{"formula": "am-InGaZnO₄", "case": "O atom (bonded to 2 In and 2 Zn at 1.89 to 2.21 Å), pristine, quenched model 3", "xc": "LAK on r2SCAN geometries", "remark": "such values missed their lab check; a learned potential made the glass", "¹⁷O quadrupolar coupling constant C_Q [MHz]": 2.24}
{"formula": "a free-standing (101) film of 8 cation layers cut from polar orthorhombic (Pca21) HfO2", "case": "polar axis c, with 4 H2O taken up on each face per 36 Å² cell", "xc": "one-shot HSE06 on r2SCAN+rVV10 orbitals and geometries", "remark": "the same calculation in r2SCAN+rVV10 missed its lab check; includes the effect of the field from its faces' net charge; it may have no barrier to the lower form; only metastable", "binding energy per adsorbed H₂O relative to the pristine film (negative for favorable binding) [eV]": -1.199}
{"formula": "Si(100)-(2×1) with the dangling bond of every dimer atom saturated by one H", "case": "Ta atom (bonded to 5 F and H) of intact adsorbed TaF5, surface concentration Γ = 0.85 nm⁻²", "xc": "PBEsol ΔSCF on r2SCAN+rVV10 geometries", "remark": "its lab check passed, but had no case like this; its calibration, in a metal, may not carry over; less sure, as electrons probably drifted into a level that the hole pulls down; less sure for a transition metal in a compound", "binding energy Eb of the tantalum 4f7/2 level with respect to the vacuum level of the surface without adsorbates (calibrated to one measured line) [eV]": 32.51}
{"formula": "α-cristobalite SiO2(101) with 4.9 single silanols per nm²", "case": "surface O atom (bonded to Si, and to Al of the adsorbate; 0.3 Å below the adsorbate-free surface's top heavy atom) beside the adsorbed product of the step O-AlMe(OiPr)* + H → O-AlMe(OCMe2)* + H2 (earlier: AlMe2(OiPr) monomer binds at O-H and loses Me as CH4), coverage 0.61 per nm²", "xc": "r2SCAN on r2SCAN+rVV10 geometries", "remark": "the product may have lower forms", "net Bader charge of the oxygen atom in the ground state [e]": -1.62, "q_Bader(O) with the core hole (hole charge included) [e]": -0.89}